PBEsol+D3(BJ) gives AlAgMg2Te4 in I-42m, #121 a ΔEf of -0.46 eV per atom.
r2SCAN meta-GGA predicts that CaTiIr2Ge in I-4m2 has an average volume per atom of 18.5 A^3/atom.
r2SCAN meta-GGA gives ZnHgMgSe3 in Pmm2, #25 a ΔEf of -0.84 eV per atom.
HSEsol gives Ga3InN3As in P3m1, #156 (using the InAl3N3As cell parameters) a calculated band gap Eg of 0.00 eV.